When a Co_Sn center in gray tin (elemental tin) (1 out of 32) is calculated with AM05 (remark: doubtful), the DOS near EF (about ±0.4 eV) is 0.283 states/eV per atom, the spin polarization near the Fermi level is -1.34 % and the total spin moment ms of the cell is 1.67 Bohr magnetons.